First-principles data

triclinic Ca3 Ge2 Sn1 Te6 in P1
functional: DFT-PBEsol
remark: doubtful
electron band mass: 0.19 m_0

orthorhombic As1 Ba2 K1 O5 in Immm
functional: r2SCAN+rVV10
electron band mass: 0.52 m_0

monoclinic La1 O10 Pd4 Y3 in Pm
functional: DFT (r2SCAN)
electron band mass: 1.41 m_0

AuAlSe2 in C2/c
functional: rMS-RPBEl
electron band mass: 0.29 m_0

cubic F6 Sn1 Sr1 in Fm-3m
functional: DFT-PBEsol
electron band mass: 0.72 m_0

Rb2In2SiGe3O12 in P1
functional: DFT-PBEsol
electron band mass: 0.34 m_0

H4CrO2Br2 in C2/m
functional: DFT-PBEsol
electron band mass: 1.36 m_0

K2PbSeTe in P21/m
functional: rev-vdW-DF2
electron band mass: 0.36 m_0

cubic Ca6 O8 Pt1 in Fm-3m
functional: SCAN
electron band mass: 0.74 m_0

Cd2SnSiAs4 in I-4
functional: HISS
electron band mass: 0.07 m_0

orthorhombic Be2 Hg2 S1 Te3 in Pmm2
functional: AM05
remark: doubtful: the gap is so narrow that the bands may be inverted
electron band mass: 0.06 m_0

LaGa6AlN8 in P-42m
functional: DFT-PBEsol
electron band mass: 0.19 m_0